Calculated properties

When MgZnNI (Pnma) is calculated with r2SCAN, the r.m.s. amplitude of vibration of magnesium parallel to the a axis at 298 K is 0.097 angstrom, the u_rms(Mg) along b at 298 K is 0.145 angstrom, the root mean square atomic displacement (Mg, ∥ c, 298 K) is 0.110 angstrom, the r.m.s. amplitude of vibration of zinc parallel to the a axis at 298 K is 0.122 angstrom, the u_rms(Zn) along b at 298 K is 0.096 angstrom and the root mean square atomic displacement (Zn, ∥ c, 298 K) is 0.115 angstrom. When Sr₅Sn₃ (I4/mcm) is calculated with r2SCAN, the root mean square atomic displacement (Sr, ∥ c, 298 K) is 0.148 angstrom, the rms thermal displacement of Sr atoms normal to the c axis at 298 K is 0.122 angstrom, the root mean square atomic displacement (Sn, ∥ c, 298 K) is 0.127 angstrom and the rms thermal displacement of Sn atoms normal to the c axis at 298 K is 0.107 angstrom.